DFT results

Within harmonic transition-state theory on RPBE//rev-vdW-DF2, the Langmuir–Hinshelwood step NH* + O* → OH* + N* on Al/Ni-terminated NiAl(110) is found to have a base-10 logarithm of the per-site forward rate constant in s⁻¹ at 200 °C and unit coverages of -2.8, a base-10 logarithm of the per-site forward rate constant in s⁻¹ at 300 °C and unit coverages of 0.0, a base-10 logarithm of the per-site forward rate constant in s⁻¹ at 400 °C and unit coverages of 1.9 and a log10 of the reverse reaction rate per site in s⁻¹ at unit coverages and 300 °C of 6.2.

the gas-phase reaction Al(CH3)3 + SiH(NH2)3 → AlH(CH3)2 + Si(CH3)(NH2)3 (second reactant: a molecular model of a hydride on nitride; surface modeled: silicon nitride) was studied in r2SCAN-D4//ωB97X-D3(BJ) (remark: not checked against measurements; another of the model's groups binds in the highest saddle, which may lie too low), where its singlet TS enthalpy relative to isolated reactants (T = 298 K) equals 29.9 kJ/mol.

Within ωB97M-V//ωB97X-D3(BJ), gaseous AlH2(iPr) (name: dihydrido(isopropyl)aluminium) is found to have an Al 3p character of the excess-electron orbital in the relaxed anion of 74 %, an Al 3s character of the excess-electron orbital in the relaxed anion of 11 %, a H 1s character of the excess-electron orbital in the relaxed anion of 6 %, an excess-electron MO fraction outside the free atoms' occupied AO shells (optimized anion) of 5 % and a root-mean-square (RMS) radius of the orbital occupied by the extra electron in the geometry-optimized anion of 2.3 angstrom.

Within rev-vdW-DF2//r2SCAN+rVV10, the reaction Ge-H* + SiH2Cl2 → Ge-Cl* + SiH3Cl on dimerized (100) face of Si0.5Ge0.5 (2×1 reconstruction, every dimer atom singly H-terminated) (1.22 nm² periodic slab model) (remark: r2SCAN+rVV10 missed its lab check on barriers; one random arrangement of the alloy) is found to have an activation energy Ea referenced to the adsorbed state of 1.18 eV and a transition-state energy referenced to the reactants at infinite separation of 0.89 eV.

One impact of a neutral 5 eV H atom on Si(100)-(2×1), with one Cl on each dimer atom (incident along the normal, on a line that passes 1.91 Å from Si 1.2 Å below the top and 0.14 Å from Si 2.5 Å below the top, slab at 0 K, depths below the host's highest atom, negative above it) was studied in r2SCAN molecular dynamics (remark: one trajectory, not a mean), where its total kinetic energy of the slab atoms after 0.3 fs equals 0.00 eV, its total kinetic energy of the slab atoms after 2.3 fs equals 0.00 eV, its total kinetic energy of the slab atoms after 4.4 fs equals 0.00 eV, its total kinetic energy of the slab atoms after 6.4 fs equals 0.00 eV, its total kinetic energy of the slab atoms after 8.4 fs equals 0.00 eV and its total kinetic energy of the slab atoms after 10.4 fs equals 0.00 eV.

Within r2SCAN+rVV10, the reaction O-H* + HfCl4 → O-HfCl3* + HCl at a full inhibitor layer of (dimethylamino)trimethylsilane (bound by SiMe3(NMe2) + H* → SiC3H9* + C2H7N; 3.0 per nm²), less one molecule per cell, on hydroxylated m-ZrO2(-111) with 4.5 × 10¹⁴ bridging OH/cm² (1.33 nm² periodic slab model) is found to have a net Bader charge of the reacting H atom at the TS of 0.44 e, a net Bader charge of the reacting Hf atom at the TS of 2.58 e and a net Bader charge of the reacting Cl atom at the TS of -0.52 e.

The mean line of the regular Ge atoms inside the Ge in a stack of GeO2/Ge(110) stack was studied in HSE06 ΔSCF (remark: one small model of the interface), where its difference of the Ge 2p binding energy from that of gaseous GeH4 (the solid's counted from the valence band maximum of Ge, and the gas's from the vacuum level) equals -7.54 eV.

Within ωB97M-V//ωB97X-D3(BJ), gaseous HfMeF⁻ (anion of: fluoro(methyl)hafnium) is found to have a ground-state spin multiplicity (2S + 1) of 2.

gaseous MoF5(SH) (name: pentafluoro(sulfanyl)molybdenum) was studied in ωB97M-V//ωB97X-D3(BJ) (remark: not checked against measurements), where its IE_v equals 11.10 eV, its adiabatic ionization energy (AIE) including structural rearrangement of the cation equals 9.70 eV, its EA (vertical) equals 3.54 eV, its electron affinity (adiabatic) equals 4.31 eV and its anion vertical detachment energy equals 4.73 eV.

Within transition-state theory on PBEsol with r2SCAN+rVV10's prefactor, a single Mn adatom on Cu(100) (remark: the same calculation in r2SCAN+rVV10 missed its lab check on barriers; the prefactor is assumed, and may be tenfold off) is found to have an exchange rate per path with a surface atom at 25 °C of 0.0011 s⁻¹, an exchange rate per path with a surface atom at 100 °C of 1.4 s⁻¹, an exchange rate per path with a surface atom at 250 °C of 5000 s⁻¹ and an exchange rate per path with a surface atom at 400 °C of 460000 s⁻¹.

Fe-for-Hf substitution in a freestanding 1T-phase HfS2 monolayer was studied in r2SCAN+rVV10 (remark: not checked against measurements), where its formation energy when neutral (from bcc Fe and hcp Hf) equals 5.29 eV.

Within r2SCAN+rVV10//rev-vdW-DF2, the reaction SiHCl2* → SiCl2* + H* on Si-terminated ZrSi2(021) (axes c < a < b) (remark: the same calculation in rev-vdW-DF2 missed its lab check; the barrier may be too low, as DFT didn't follow the whole path) is found to have a forward barrier Ea,fwd, referenced to the adsorbed reactant of 0.49 eV.

Within DD-RSH-CAM, S_O in bixbyite In2O3 (space group Ia-3, No. 206) (remark: the host's gap may be too wide) is found to have an ε(2+/4+) − Ev of 1.99 eV, an Ec − ε(2+/4+) of 1.69 eV, an ε(0/2+) − Ev of 2.38 eV and an Ec − ε(0/2+) of 1.30 eV.

Within r2SCAN meta-GGA, an As dangling bond (backed by three Ga) with added H near the interface of HfO2 on GaAs(110) (0.9 Å into the GaAs from interface 1, the upper (110) face of GaAs against HfO2) (remark: one site in one model; shallow levels aren't counted; a lower structure may be missing) is found to have a lowest-energy charge state over the entire GaAs bandgap of 0.00 e.

Within ωB97M-V//ωB97X-D3(BJ), BClI2⁻(g) → BClI(g) + I⁻(g) (remark: not checked against measurements) is found to have a fragmentation energy at 0 K of 1.45 eV.

gaseous GaHBr (name: bromohydridogallium) was studied in ωB97X-D3(BJ), where its Hirshfeld partial charge on gallium equals 0.31 e, its Hirshfeld partial charge on hydrogen equals -0.10 e, its Hirshfeld partial charge on bromine equals -0.22 e, its Hirshfeld spin population ρ_spin(Ga) equals 0.71, its Hirshfeld spin population ρ_spin(H) equals 0.16 and its Hirshfeld spin population ρ_spin(Br) equals 0.13.

Within r2SCAN+rVV10 on rescaled r2SCAN geometries, O bound to the Si vacancy in Si2Ti (space group Fddd, No. 70) (O coordinated by 1 Si and 2 Ti) (remark: not checked against measurements) is found to have a ZPE-uncorrected E_bind(O_i–vacancy) with attraction taken as positive of 2.03 eV and an O–vacancy binding energy (relative to interstitial O, positive for attraction, with r2SCAN ZPE correction) of 2.04 eV.

the gas-phase ion-pair formation e⁻ + GeO(OH) → Ge(OH)⁺ + O⁻ + e⁻ was studied in B2GP-PLYP-D3(BJ)//ωB97X-D3(BJ) (remark: not checked against measurements), where its thermochemical threshold Eth(0 K) equals 9.37 eV.

Within r2SCAN + Boltzmann transport with a constant mean free path, YPd3S4 (space group Pm-3n) (r2SCAN structure) (remark: not checked against measurements) is found to have a three-axis average of the transverse orbital MR at a field-mean free path product of 100 T nm of 3.0 %, a three-axis average of the transverse orbital MR at a field-mean free path product of 1000 T nm of 70 %, a longitudinal orbital MR ratio [ρ(B) − ρ(0)]/ρ(0) at Bℓ = 100 T nm, three-axis mean of 1.6 % and a longitudinal orbital MR ratio [ρ(B) − ρ(0)]/ρ(0) at Bℓ = 1000 T nm, three-axis mean of 18 %.

A Si atom (bonded to 4 N at 1.69 to 1.80 Å; 2.0 Å into the amorphous Si3N4 from the interface at the N face (000-1) of GaN) in a stack of Si3N4 on the polar faces of GaN was studied in HSE06 hybrid DFT (remark: one small model of the interface), where its Si IAO charge (ground state) equals 1.42 e.

Within LC-ωPBE-D3(BJ)/SMD//B3LYP-D4 with no outer waters, the aqueous conversion of [Zn(C6H4NO2)(H2O)4]⁺ (octahedral, singlet, ligand bound by 1 carboxyl O and 1 ring N) to [Zn(C6H4NO2)(H2O)3]⁺ (trigonal bipyramidal, singlet, ligand bound by 1 carboxyl O and 1 ring N) (balanced by liquid water; ligand, in any protonation state: picolinate) (remark: not checked against measurements) is found to have a ΔG⦵ at 25 °C of -2.1 kJ/mol.

the reaction Ir(EtCp)(cod)* → Ir(cod)* + (EtCp)* on Ir(111) precovered with 5.0 O per nm² (1.61 nm² cell, cod: 1,5-cyclooctadiene) was studied in rev-vdW-DF2 (remark: this method missed its lab check on clean surfaces' barriers; any barrier to entering the layer is left out; the saddle is mainly another motion than the bond's breaking), where its transition-state energy relative to the gas-phase reactant equals -0.41 eV.

substrate-free 1L 2H-MoTe2 with one S adatom was studied in HSE06 hybrid DFT (remark: such sites, shapes and spins missed their lab check), where its Bader charge on S (q = -1) equals -0.72 e.

Interstitial H next to interstitial H in HfZrO4 (space group Pc) (polar orthorhombic phase, Hf and Zr in alternate (001) planes, charge 0, atom: Hf with 7 O at 2.08 to 2.26 Å and 1 H at 2.43 Å, 2.4 Å from the defect) was studied in r2SCAN ΔSCF (remark: such values missed their lab check, which had only other elements; the frozen core may make Hf's shifts 10 to 20% too large), where its Hf 4f core-level binding energy shift from the defect-free crystal equals 0.14 eV, its Hf 4f BE shift due to initial-state effects, relative to the perfect lattice equals 0.17 eV and its ΔEB(Hf 4f) due to final-state effects (vs. the pristine host) equals -0.03 eV.

Within r2SCAN meta-GGA, a Zn atom (neighbours O at 1.91, 1.93, 2.00 and 2.16 Å; H at 1.67 Å; nearest metal Zn at 2.81 Å; 1.67 Å from the defect) at interstitial H (charge 0; as H on metal; nearest metals Zn at 1.7 Å, Zn at 1.7 Å, Ga at 2.8 Å, In at 3.1 Å and In at 3.2 Å) in InGaZnO4 quenched into the amorphous state at 3 K ps⁻¹ (remark: a learned potential made the glass; the structure isn't a minimum in HSE06; this form is never the stable one in HSE06) is found to have a s-like net spin within the atom's PAW radius of -0.013 electrons, an α minus β p-electron population in the atom's PAW sphere of 0.001 electrons and a d-projected spin population within the atomic PAW sphere of 0.091 electrons.

Within r2SCAN+rVV10//rev-vdW-DF2, the reaction Ru(EtCp)(dmpd)(g) + 38 O3(g) → Ru(s) + 14 CO2(g) + 38 O2(g) + 10 H2O(g) (dmpd: 2,4-dimethylpentadienyl) (remark: this method missed its lab check, putting depositions too far uphill) is found to have an electronic energy change of the reaction, ΔE of -146.22 eV, a Gibbs free energy of reaction at 200 °C and 1 bar partial pressure of each gas of -161.57 eV, a Gibbs free energy of reaction at 300 °C and 1 bar partial pressure of each gas of -164.90 eV and a Gibbs free energy of reaction at 400 °C and 1 bar partial pressure of each gas of -168.15 eV.

Within DFT (PBEsol), random substitution of zirconium by aluminum in NZr (space group Fm-3m, No. 225) (12.0 defects per 100 lattice sites, i.e. 24% of the Zr sublattice) is found to have a r.m.s. atomic displacement √⟨u²⟩ relative to the lattice sites of 0.11 angstrom and a largest principal strain against the perfect crystal at equal volume (in any cell, uncertain by up to 2 points) of 0.3 %.

Within optB88-vdW//r2SCAN+rVV10, the reaction HfCl4 → HfCl3* + Cl* at a full inhibitor layer of acetylacetone (enol) (bound by Hacac + OH* → C5H7O2* + H2O; 2.8 per nm²) on w-CoO(0001) with a bridging OH density of 5.7 × 10¹⁴ cm⁻² (Co native oxide model) (1.40 nm² periodic slab model) (remark: not checked against measurements; an unconfirmed saddle; this method nearly closes the oxide's gap) is found to have a transition-state energy referenced to the reactants at infinite separation of -2.47 eV and a shift of the transition-state energy by the inhibitor, inhibited less uninhibited surface, each at its best site of 0.09 eV.

Within PBEsol (partly with r2SCAN force constants) + T-matrix and Boltzmann transport, Y_B in zinc-blende BP (space group F-43m, No. 216) (charge q = 0, with off-site relaxation of Y, n_def = 1×10²⁰ cm⁻³) (remark: the same calculation in r2SCAN missed its lab check; from a small supercell, whose images affect the defect strongly) is found to have a mode-averaged phonon-defect scattering rate at 1.5 THz with only the interatomic force constants (IFCs) perturbed of 0.32 ns⁻¹, a mode-averaged phonon-defect scattering rate at 2 THz with only the interatomic force constants (IFCs) perturbed of 1.3 ns⁻¹, a mode-averaged phonon-defect scattering rate at 3 THz with only the interatomic force constants (IFCs) perturbed of 280 ns⁻¹, a mode-averaged phonon-defect scattering rate at 4 THz with only the interatomic force constants (IFCs) perturbed of 23 ns⁻¹, a mode-averaged phonon-defect scattering rate at 6 THz with only the interatomic force constants (IFCs) perturbed of 150 ns⁻¹ and a mode-averaged phonon-defect scattering rate at 8 THz with only the interatomic force constants (IFCs) perturbed of 130 ns⁻¹.

Within BEEF-vdW on rescaled rev-vdW-DF2 geometries, As in place of one Al atom 2.1 Å below the Al/Co-terminated CoAl(110) surface (remark: the same calculation in rev-vdW-DF2 missed its lab check on pure metals) is found to have a ΔE_sub (As from AsH3(g) − 3/2 H2(g), Al to Al(s)) of 0.30 eV and a segregation energy relative to the equivalent site 4.1 Å below the surface (negative if this site is favored) of -0.44 eV.

The etch step (*O)2TiF2 + HCl(g) → (*O)TiClF2 + *OH (HCl breaking the Ti-O back bond; once the site has reacted with 1 HF; Ti in place of the reacting Si atom; the site also has a dative bond to *OH) on hydroxylated α-cristobalite SiO2(101) (4.9 OH/nm², single silanols) (lateral cell size: 1.63 nm²) was studied in HSE06-D3(BJ)//r2SCAN+rVV10 (remark: not checked against measurements; other bonds change too), where its reaction energy E_rxn of product formation at the best site located, referenced to infinitely separated reactants equals -0.24 eV.

wurtzite GaN co-doped with Mg (16.7% of cation sites) and Si (16.7% of cation sites) ((0001) film, in-plane biaxial strain -2%, a single quasi-random Ga32Mg8Si8N48 configuration) was studied in r2SCAN+rVV10, where its V per cation equals 21.58 Å³, its c/a equals 1.670, its mean u parameter equals 0.3728 and its mean in-plane stress (tensile positive) equals -9.1 GPa.